{"compound": "α-cristobalite SiO2(101) with 4.9 single silanols per nm²", "system": "gain peak (mostly the symmetric C-H stretch of CH3 bonded to N) in the infrared difference spectrum (after less before, reacting groups only, field normal to the surface, 20 cm-1 line width) of the step Hf-O-H* + SiH(NMe2)3 → Hf-O-SiH(NMe2)2* + HNMe2 (earlier: HfCl4 binds at O-H and loses Cl as HCl, then H2O replaces the grafted group's Cl with OH, releasing HCl (three times)), 1.6 nm² cell", "method": "r2SCAN+rVV10", "remark": "such values missed their lab check in r2SCAN+rVV10; the product may have lower forms", "harmonic normal-mode frequency [cm-1]": 2981}
{"compound": "bare Ru(0001)", "system": "band of the C-C stretch of CH bonded to two C and two Ru (mixed with the bend of CH bonded to two C and Ru; the higher in wavenumber of 2 such; one mode per cell) at the reacting site after the step RuCp2 → C10H9Ru* + H* (RuCp2 dissociates at a C-H bond of a ring), 1.0 nm² cell", "method": "PBEsol", "remark": "such values missed their lab check in r2SCAN+rVV10; the product may have lower forms", "harmonic normal-mode frequency [cm-1]": 972}
{"compound": "adsorbate-free Si(001)-(2x1)", "system": "band of the rock of NH2 bonded to Ge (one mode per cell) at the reacting site after the step NH3(g) → NH2* + H* (at neighbouring atoms of two dimers in one row (bare Ge and bare Ge)), 2.4 nm² surface cell", "method": "PBEsol", "remark": "the product may have lower forms", "harmonic normal-mode frequency [cm-1]": 857}
{"compound": "(0001)-oriented β-Si3N4 with 6.0 NH2 and 6.0 NH surface species per nm²", "system": "band of the bend of NH bonded to two Si (the higher in wavenumber of 2 such; 3 modes per cell) at the reacting site before the step N-H* + HfI4 → N-HfI3* + HI, 1.5 nm² surface cell", "method": "rev-vdW-DF2", "remark": "such values missed their lab check in r2SCAN+rVV10", "intensity-weighted average harmonic wavenumber [cm-1]": 1194}
{"compound": "a-HfO2 surface at a coverage of 6.7 OH/nm²", "system": "band of the bend of OH bonded to two Hf (the 4th highest in wavenumber of 6 such; 2 modes per cell), 1.2 nm² surface cell", "method": "PBEsol", "remark": "such values missed their lab check in r2SCAN+rVV10; one small patch, and a learned potential made the glass", "intensity-weighted average harmonic wavenumber [cm-1]": 716}
{"compound": "clean (110) surface of molybdenum", "system": "band of the antisymmetric Co-C stretch of CH bonded to two C and Co (one mode per cell) at the reacting site after the step CoCp(CO)2 → Co(C5H5)(CO)* + CO*, 1.1 nm² surface cell", "method": "r2SCAN+rVV10", "remark": "such values missed their lab check in r2SCAN+rVV10; the product may have lower forms", "harmonic normal-mode frequency [cm-1]": 364, "harmonic frequency ω of the deuterated analog (D for H) [cm-1]": 345}
{"compound": "a-InGaZnO4 surface at a coverage of 6.9 OH/nm²", "system": "band of the O-H stretch of OH bonded to Ga (2 modes per cell) at the reacting site before the step O-H* + O-AlCl2* → (O)2AlCl* + HCl (earlier: AlCl3 monomer binds at O-H and loses Cl as HCl), 1.2 nm² surface cell", "method": "rev-vdW-DF2", "remark": "such values missed their lab check in r2SCAN+rVV10; one small patch, and a learned potential made the glass; other bonds also changed, which the equation doesn't show", "intensity-weighted average harmonic wavenumber [cm-1]": 3671}
{"compound": "clean (111) surface of iridium", "system": "band of the C-H stretch of CH3 bonded to N (the lower in wavenumber of 2 such; 3 modes per cell) at the reacting site after the step Ti(NMe2)4 → Ti(NMe2)3* + NMe2*, 1.0 nm² surface cell", "method": "rev-vdW-DF2", "remark": "such values missed their lab check in r2SCAN+rVV10; the product may have lower forms", "intensity-weighted average harmonic wavenumber [cm-1]": 2810}